Simulation summary

Formula & System & Functional & Effective coordination number of oxygen & Average bond length of O [Å] \\
\hline
layered hexagonal (flat-constrained) Al₀.₇₅Sc₀.₂₅N anion-doped with O on 6.25% of anion sites and charge-compensated by vacancies on 2.08% of cation sites & epitaxial constraint: wurtzite-phase (0001), biaxial strain +2%, single quasirandom configuration, Al₃₅Sc₁₂N₄₅O₃ & r2SCAN+rVV10 & 2.8 & 1.893 \\